First-principles data

rhombohedral ordered AlP0.125As0.5Sb0.375 in R3m
functional: r²SCAN
D_calc: 3.794 g/cm3
mean nearest-neighbour (NN) spacing: 2.489 Å
lattice constant a: 4.127 Å
lattice parameter c: 81.15 Å
mean bond length between the Al site and its 4 nearest neighbours: 2.533 Å

CaCrO2 in P4/mmm
functional: r²SCAN
remark: not the ground state
D_calc: 4.255 g/cm3
mean nearest-neighbour (NN) spacing: 2.097 Å
lattice constant a: 3.916 Å
lattice parameter c: 3.158 Å
mean bond length between the Cr site and its 4 nearest neighbours: 1.958 Å

rhombohedral Ru3Co2Ni5 in R-3m
functional: GGA-PBEsol
D_calc: 10.44 g/cm3
mean nearest-neighbour (NN) spacing: 2.411 Å
lattice constant a: 4.001 Å
lattice parameter c: 24.59 Å
avg. 1NN shell distance (Ni site): 2.538 Å

tetragonal BaLaFe4O7 in I-4
functional: r²SCAN
D_calc: 5.424 g/cm3
mean nearest-neighbour (NN) spacing: 2.039 Å
lattice constant a: 6.321 Å
lattice parameter c: 9.372 Å
mean bond length between the La site and its 6 nearest neighbours: 2.383 Å